According to RPBE, MgO [Fm-3m] (pure shear stress on the (001) plane in the [100] direction) (remark: not checked against measurements) has an engineering shear strain γ at the ideal shear strength of 21 %.
At the PBEsol level, Cu [Fm-3m] (pure shear stress on the (001) plane in the [100] direction) (remark: not checked against measurements) shows an engineering shear strain γ at the ideal shear strength of 11.2 %.
At the PBEsol level, RuAl [Pm-3m] (pure shear stress on the (123) plane in the [11-1] direction) (remark: not checked against measurements; in r2SCAN an instability sets in before the peak) shows an engineering shear strain γ at the ideal shear strength of 25.8 %.
At the r²SCAN level, LiTaO3 [R3c] (LiNbO3-type structure, in shear on (11-20) along [1-100], other stresses relaxed) (remark: not checked against measurements; in r2SCAN an instability sets in before the peak) shows an engineering shear strain γ at the ideal shear strength of 17.5 %.
According to r²SCAN, Al [Fm-3m] (in shear on (111) along [-1-12], other stresses relaxed) (remark: not checked against measurements; in r2SCAN an instability sets in before the peak) has an engineering shear strain γ at the ideal shear strength of 22.6 %.
At the r²SCAN level, SiC [P63mc] (4H, (10-10)[0001] shear, all other stress components relaxed) (remark: not checked against measurements; the crystal gives way abruptly) shows an engineering shear strain γ at the ideal shear strength of 29.8 %.
At the r2SCAN+rVV10 level, C [P63/mmc] (graphite-type structure, (0001)[1-100] shear, all other stress components relaxed) (remark: not checked against measurements; so low a stress is rough, and there may be a later peak; the crystal gives way abruptly) shows an engineering shear strain γ at the ideal shear strength of 6.6 %.
At the RPBE level, WSi2 [I4/mmm] (C11b phase, pure shear stress on the (001) plane in the [110] direction) (remark: not checked against measurements) shows an engineering shear strain γ at the ideal shear strength of 28 %.